| Crystal | Space group | Functional | Result |
|---|---|---|---|
| Ti₂CuIn | P4/mmm, tetragonal | r²SCAN+rVV10 | mean surface energy of the equilibrium shape 1.78 J/m²; share of the equilibrium shape on its main form of face 39 %; flatness of the equilibrium shape 1; elongation of the equilibrium shape 1.15; sphericity of the equilibrium shape 0.95; formation energy of a 5 nm particle 0.051 eV per atom |
| Ag₂GaAlO₄ | P2/c, monoclinic | DFT-r2SCAN | density 6.80 g/cm³; energy above competing phases 5 meV/atom; cohesive energy 4.74 eV/atom |